First-principles data

the product complex of the gas-phase ligand exchange Mo((CH3)3CN)2Cl2 + AlH3 → MoH((CH3)3CN)2Cl + AlH2Cl (2S+1 = 1) was studied in ωB97X-D3(BJ), where its scissile Mo–Cl bond distance equals 4.18 angstrom, its Mayer bond order of the Mo–Cl bond broken in the reaction equals 0.02, its scissile Al–H bond distance equals 3.17 angstrom, its Mayer bond order of the Al–H bond broken in the reaction equals 0.00, its distance between the Mo and H atoms that become bonded in the reaction equals 1.69 angstrom and its MBO of the Mo–H bond that forms in the reaction equals 0.93.